Sn3Si13 (Pm)
functional: HSE06 hybrid DFT
computed maximum bandgap in the neighbourhood of the Fermi energy: 0.465 eV
computed ε(lowest unoccupied) − ε(highest occupied): 0.465 eV

ordered Al0.5In0.5N (Cmmm)
functional: r2SCAN meta-GGA
mean separation ⟨d⟩ between indium and its 4 closest neighbors: 2.153 Å